We ran DFT (r2SCAN) on Pd4Cu3Ga intermetallic in No. 65 (Cmmm chemical order, 42% hetero-pairs) (remark: doubtful: it includes the strain energy of another functional's geometry) and found that its ΔE relative to the I4/mmm configuration is 5.630 meV atom⁻¹.